First-principles data

1. Zn₄SeTe₃ in Pmm2: r²SCAN+D4 effective mass of electrons 0.12 mₑ
2. Hf₃S₄Se₂ in Cm: rVV10 (remark: doubtful) effective mass of electrons 0.58 mₑ